Computed values

ordered Ge₀.₅Si₃.₅C (Cm) by DFT-r2SCAN => near-Fermi-level density of states (DOS, window half-width ≈ 0.4 eV) 0.073 states/eV per atom
Ta₄AlGe (P4/mcc), Nb-for-Ta substitution (Nb_Ta), on 1 of 16 sublattice sites by DFT-HSE06 => near-Fermi-level density of states (DOS, window half-width ≈ 0.4 eV) 0.449 states/eV per atom
Mg₂NiCu₃ (R3̄m), Al-for-Mg substitution (Al_Mg), on 1 of 8 sublattice sites by DFT-r2SCAN => near-Fermi-level density of states (DOS, window half-width ≈ 0.4 eV) 0.375 states/eV per atom
BaPt₂Sb₂ (C2/m), neutral Pt vacancy (V_Pt) (next to 1 Pt and 4 Sb), supercell size: 40 atoms by OFR2 => near-Fermi-level density of states (DOS, window half-width ≈ 0.4 eV) 0.494 states/eV per atom
Ca2Pd7GaP3 (I-4m2) by DFT-PBEsol => near-Fermi-level density of states (DOS, window half-width ≈ 0.4 eV) 0.407 states/eV per atom
HfPtNi₄ (F4̄3m), Au-for-Pt substitution (Au_Pt), on 1 of 4 sublattice sites by DFT-HSE06 => near-Fermi-level density of states (DOS, window half-width ≈ 0.4 eV) 0.541 states/eV per atom
Ca₃Ni₂Sn₄ (C2/m), Al-for-Sn substitution (Al_Sn) (9-fold site), on 1 of 16 sublattice sites by HSE12 => near-Fermi-level density of states (DOS, window half-width ≈ 0.4 eV) 0.335 states/eV per atom
Pt₃Si (Pnma), Sn-for-Si substitution (Sn_Si), on 1 of 8 sublattice sites by AM05 => near-Fermi-level density of states (DOS, window half-width ≈ 0.4 eV) 0.322 states/eV per atom